Computed values

* tetragonal (P42/nmc) Hf0.5Zr0.5O2 with Si on 6.25% of the cation sites, clamped to the polar phase's (111) plane at 0% biaxial strain, in its own lowest orientation, one quasi-random Hf15Zr15Si2O64 cell: DFT (PBEsol) (remark: not checked against measurements; the tetragonal cell is distorted, and is tetragonal only on average) shortest pseudocubic lattice parameter 5.037 Å, second-longest pseudocubic lattice parameter 5.062 Å, longest pseudocubic lattice parameter 5.232 Å
* monoclinic InGaZnO4 (IGZO) (#10), antimony incorporated on the gallium sublattice, Ga and Zn ordered in rows, charge +2, atom: O with 1 Ga at 1.95 Å, 1 Sb at 2.05 Å and 2 Zn at 2.10 Å, 2.1 Å from the defect: PBEsol ΔSCF on r2SCAN geometries (remark: such values missed their lab check) O 1s binding energy shift with respect to the corresponding site in the pristine bulk 1.63 eV, O 1s core-level binding energy shift relative to the average over O sites in the perfect crystal 1.73 eV
* gas-phase reaction SiI3OCH(CH2N(CH3)2)(CH3) → CH3N(CH3)CH2CHCH2 + SiI3OH: transition-state theory on ωB97M(2)//PBE0-D3(BJ) with Lindemann falloff (remark: the same calculation in ωB97M-V missed its lab check on main-group rates) log10 k(T, p) in s⁻¹ for T = 300 °C, p = 100 Pa, bath gas N2 -6.4
* cubic Si (silicon) (#227), S interstitial at the Lomer dislocation, Burgers vector 1/2⟨110⟩, line along ⟨110⟩, glide plane (001), core structure: 5/7 ring, one defect per 15.4 Å of line: r2SCAN meta-GGA (remark: this method missed its lab check; the crystal between the cell's cores is strongly sheared) binding energy to the dislocation in charge state 0 (positive = attractive) 2.86 eV
* ferroelectric LN (#161), tungsten incorporated on the lithium sublattice: r2SCAN with HSE06 band edges (remark: an unsure finite-size correction; such peaks were too low in GaN) PL peak position for radiative hole capture by the +4 charge state 2.35 eV
* bare Ru(0001), reaction RuCp2 → C10H9Ru* + H* (by C-H scission; RuCp2 = bis(cyclopentadienyl)ruthenium) at a full inhibitor layer of 3-hexyne (bound by hexyne → C6H9* + ½ H2; 3.2 per nm²), less one molecule per cell,, 1.57 nm² cell: optB88-vdW//r2SCAN+rVV10 (remark: not checked against measurements) reaction energy to the adsorbed products, relative to the separated reactants 0.39 eV
* In-Ga-O in the amorphous phase (In:Ga at. ratio 3:1), In atom (neighbours O at 2.12, 2.14, 2.15, 2.19 and 2.56 Å; H at 1.82 Å; nearest metal In at 3.13 Å; 1.82 Å from the defect) at interstitial H (charge -1; as H on metal; nearest metals In at 1.8 Å, In at 1.9 Å, Ga at 3.1 Å, In at 3.2 Å and In at 3.4 Å): LAK on r2SCAN geometries (remark: such values missed their lab check, which had only other elements; a learned potential made the glass; usually not the lowest form at this charge; includes a lasting rearrangement of the glass) C_Q(¹¹⁵In) 225 MHz, electric field gradient asymmetry parameter 0.26
* TaP (I41md), free-standing 0.49 nm diameter [100] nanowire, 4 atoms per repeat, as Ta2P2, 300 K, current along the wire: RPBE on rescaled r2SCAN geometries (remark: not checked against measurements) ballistic-limit conductance (chemical potential shift Δμ = -0.2 eV) 2.03 G₀, ballistic-limit conductance (chemical potential shift Δμ = -0.1 eV) 1.33 G₀, ballistic-limit conductance (chemical potential shift Δμ = +0.1 eV) 0.797 G₀, ballistic-limit conductance (chemical potential shift Δμ = +0.2 eV) 1.18 G₀
* amorphous phase of In-Ga-Zn-O with 1:2:1 cation stoichiometry, O atom (neighbours Ga at 1.81 Å (which has 4 O), Ga at 1.89 Å (5 O), Zn at 2.07 Å (5 O), Zn at 2.43 Å (5 O); 2.55 Å from the defect) at an O vacancy holding one H (charge -1; as H on metal; the missing O was bonded to 1 In, 2 Ga and 1 Zn; nearest metals Ga at 1.6 Å, In at 1.8 Å, Ga at 2.1 Å, Zn at 2.6 Å and Zn at 3.6 Å): HSE06 ΔSCF on r2SCAN geometries (remark: not checked against measurements; a learned potential made the glass; metals trap two of the electrons, and in HSE06 such forms are almost never as stable as charge +1; without the cell's charged background, about 0.2 eV higher per unit of positive charge) oxygen 1s core-level binding energy minus its mean value in the film without defects -0.75 eV
* unsupported ultrathin film of alpha-phase Al2O3 (corundum, R-3c) consisting of 10 cation layers parallel to (11-20), indices in the a, b, c = 4.8, 4.8, 13.0 Å setting, adsorbate-free: one-shot HSE06 on r2SCAN+rVV10 orbitals and geometries (remark: not checked against measurements) γ_surf (mean of both faces) 2.1 J m-2, energy relative to the bulk α (corundum, R-3c) phase 235.7 meV per cation
* polar Pca2₁ phase of HfO2 with 6.25 cat.% V and N on 3.12% of anion sites, zero stress, single Hf30V2O62N2 SQS, homogeneous polarization switching via the tetragonal phase: r2SCAN+rVV10 (remark: not checked against measurements) energy barrier for polarization reversal 75.6 meV per formula unit, total energy change on polarization reversal with the dopant configuration frozen 9.8 meV per formula unit, P_s = ΔP/2 along the c axis 49.9 μC cm⁻²
* OH-functionalized amorphous SiO2 at 4.1 OH/nm², etch step (*O)2SiF2 + CH3F(g) → (*O)SiF3 + *OCH3 (CH3F breaking the Si-O back bond; once the site has reacted with 1 HF), site: Si, initial bonds: F 1.57 Å, F 1.58 Å, O 1.60 Å, O 1.61 Å, bond broken: 1.61 Å, cell area: 1.45 nm²: r2SCAN+rVV10 (remark: one patch of a glass that a learned potential made; one site of one small amorphous model; the surface is metastable, as it has a lower form) zero-point vibrational energy (ZPVE) correction to the barrier height from the adsorbed state -0.05 eV, zero-point vibrational energy (ZPVE) contribution to the transition state energy relative to isolated reactants -0.01 eV, ZPE correction to the reactant adsorption energy 0.04 eV, ZPE correction to the reaction energy (separated reactants → product) 0.05 eV
* amorphous Si3N4 with surface densities of 4.3 NH2 and 4.3 NH per nm², reaction N-H* + Ti(NMe2)4 → N-Ti(NMe2)3* + HNMe2 (Ti(NMe2)4 = tetrakis(dimethylamido)titanium) at a full inhibitor layer of acetic acid (bound by AcOH + NH2* → C2H3O2* + NH3; 4.3 per nm²), 1.16 nm² surface unit cell, gas-phase pressure of 10 Pa: transition-state theory on optB88-vdW//r2SCAN+rVV10 (remark: not checked against measurements; its edge-sharing tetrahedra may be unusually reactive; one patch of a glass that a learned potential made; the slab has a lower form; with estimated vibrations) log10 of the site-normalised net rate (s⁻¹) at 150 °C, parallel reactions not considered -10.4, log10 of the site-normalised net rate (s⁻¹) at 250 °C, parallel reactions not considered -9.3, log10 of the site-normalised net rate (s⁻¹) at 350 °C, parallel reactions not considered -8.5
* short-circuited TiC(111)/Al0.67Sc0.33N(0001)/TiC(111) capacitor with a wurtzite film and Ti-terminated electrodes, film thickness 8 cation planes, less abundant cation ordered in zigzag chains, rock-salt-structured TiC strained in-plane to match the film, atomically sharp interfaces, single-domain state: PBEsol on r2SCAN+rVV10 geometries (remark: the same calculation in HSE06 missed its lab check; the electrode is strained by up to 7.1%; a band edge is near the Fermi level in r2SCAN+rVV10, so carriers may spill into the film) Φ_n (P pointing away from the interface) 0.48 eV, n-type SBH (polarization into the interface) 0.11 eV, hole Schottky barrier height with polarization pointing away from the interface 2.24 eV, Schottky barrier for holes Φ_Bp (P toward the contact) 2.61 eV
* amorphous phase of In-Ga-Zn-O with 5:1:6 cation stoichiometry, Ga atom (with a share of the trapped electrons; neighbours O at 1.81 and 1.87 Å; nearest metal In at 2.80 Å; 2.3 Å from the defect) at an O vacancy holding one H (charge -1; as H on metal; the missing O was bonded to 1 In, 1 Ga and 2 Zn; nearest metals Zn at 2.0 Å, In at 2.1 Å, Zn at 2.3 Å, Ga at 2.4 Å and Zn at 2.9 Å): HSE06 ΔSCF on r2SCAN geometries (remark: not checked against measurements; a learned potential made the glass; it may ionize in a larger cell; metals trap two of the electrons, and in HSE06 such forms are almost never as stable as charge +1; without the cell's charged background, about 0.2 eV higher per unit of positive charge) gallium 2p core-level binding energy minus its mean value in the film without defects -0.19 eV
* single selenium atom on a suspended graphene membrane with one carbon atom missing: RPBE-D3(0) on r2SCAN+rVV10 geometries (remark: barely checked against measurements) energy released on binding the free atom at its most stable site 5.32 eV